DFT results

With DFT (r2SCAN), we obtain for the (001) surface of MoCo3 (space group Pmmn) (8.8 Å film) (remark: doubtful) a near-Fermi-level density of states (DOS, window half-width ≈ 0.2 eV) of 0.908 states/eV per atom, an electron spin polarization in an energy window around E_F of -34.84 % and a largest atomic spin magnetic moment of 1.757 μ_B.

With HISS, we obtain for the (100) surface of Fr₂AgAuCl₆ (space group I4/mmm, no. 139) (7.2 Å film) a calculated E_g^dir of 3.138 eV.

Calculations on the (010) surface of Sc6As5Se (space group C2/m) (11.5 Å film) with DFT-PBEsol yield a surface formation energy of 1.6 J m-2.

Calculations on VMoSn3Te10 (space group Cm) with DFT (r2SCAN) (remark: doubtful) yield a volume of 31 Å³/atom.

Calculations on the (010) surface of Zn₅SSe₂Te₂ (space group Cm, no. 8) (4.1 Å film) with SOGGA yield an ionization energy of 5.6 eV.

With TM, we obtain for a substitutional Nb impurity at the Ta site in TaWS₄ (space group Pmmn, no. 59) (1 in 4) (remark: doubtful: it includes the strain energy of another functional's geometry) a substitutional energy of -0.1 eV.

Calculations on Sb substituting for Sn in PdAu6Sn (space group P-6m2) (1 in 6) with DFT (r2SCAN) yield an a-axis lattice constant of 5.832 Å, a c-axis lattice parameter of 4.839 Å, a doped-site bond distance d_avg, averaged over the 12 nearest neighbours of 2.953 Å and a per-atom volume change ΔV/V_0 of 0.221 %.

With HISS, we obtain for the (100) surface of CaRuSn (space group P4/nmm, no. 129) (9.0 Å film) a near-Fermi-level density of states (DOS, window half-width ≈ 0.2 eV) of 0.271 states/eV per atom.